First-principles data

With HSE06 on r²SCAN geometries, we obtain for interstitially incorporated Al in H-containing amorphous SiBCN (8% H) (charge q = +3, EF − E_VBM = Eg/2, mean of the per-cell minimum-energy sites) (remark: not checked against measurements; the glass is a bond-switching model; the guest binds to a flaw of the glass in some cells; the glass settled further in some cells) an insertion energy relative to an isolated Al atom of -3.37 eV.